First-principles data

Cu2InScO4 (space group P-3m1, trigonal), neutral Sc vacancy (V_Sc), 32-atom cell, chemical potentials of the pure elements by SevenNet-l3i5 (machine-learned potential) => energy of formation 10.43 eV